Simulation summary

Within r²SCAN+rVV10, AsH<sub>3</sub> adsorbed on the clean m-HfO<sub>2</sub>(-111) surface (non-dissociative adsorption, θ = 0.76 nm⁻²) (remark: not checked against measurements) is found to have an adsorption energy E<sub>ads</sub> (negative = exothermic) of -0.64 eV.

Si<sub>2</sub>Cl<sub>6</sub> on the hydroxylated (001) facet of anatase-phase TiO<sub>2</sub> carrying 4.7 terminal OH groups per nm² (non-dissociative adsorption, θ = 0.78 nm⁻²) was studied in HSE06-D3//r²SCAN+rVV10 (remark: not checked against measurements; the real surface's reconstruction is left out), where its adsorption energy E<sub>ads</sub> (negative = exothermic) equals -1.19 eV.